Computed values

With r²SCAN, we obtain for tetragonal AgPN2 [No. 122] a formation energy from the elements of -0.17 eV per atom.
With r²SCAN, we obtain for tetragonal Cs4IrSi22 [No. 131] a formation energy from the elements of -0.03 eV per atom.
With r2SCAN+rVV10, we obtain for tetragonal Cs4AuI3 [No. 123] a formation energy from the elements of -1.42 eV per atom.
Calculations on Y11AlW12O48 [Cm] with r2SCAN+U yield a formation energy from the elements of -2.88 eV per atom.
With r²SCAN, we obtain for Cs2TeO4 [Pnma] a formation energy from the elements of -1.53 eV per atom.
Calculations on tetragonal Ni3Ru2Al6 [No. 139] with r²SCAN yield a formation energy from the elements of -0.70 eV per atom.
Calculations on PaGe [Pnma] with r²SCAN yield a formation energy from the elements of -0.44 eV per atom.
Calculations on tetragonal CuHg2AlSe4 [No. 82] with HSE06+D3 yield a formation energy from the elements of -0.51 eV per atom.
Calculations on Rb7Bi6ScHf2O18 [P-31m] with r²SCAN yield a formation energy from the elements of -1.98 eV per atom.
With HSE, we obtain for rhombohedral La7YGa8O24 [No. 155] a formation energy from the elements of -2.79 eV per atom.
When BaAl2O4 (P63) is measured, the formation enthalpy is -557.88 kcal/mol (298 K). Calculations on hexagonal BaAl2O4 [No. 182] with r²SCAN yield a formation energy from the elements of -3.32 eV per atom.
Calculations on orthorhombic LiMg2Al2VO8 [No. 44] with r2SCAN+U yield a formation energy from the elements of -2.74 eV per atom.
With r2SCAN+rVV10, we obtain for trigonal Lu2TlB3 [No. 164] a formation energy from the elements of -0.60 eV per atom.
Calculations on trigonal PdPt2Cu3Ag12Au18 [No. 164] with r²SCAN yield a formation energy from the elements of -0.02 eV per atom.
With r²SCAN, we obtain for orthorhombic YMnWO6 [No. 33] a formation energy from the elements of -2.77 eV per atom.
With HSE, we obtain for triclinic Ca3Ge7Si5O27 [No. 1] a formation energy from the elements of -2.34 eV per atom.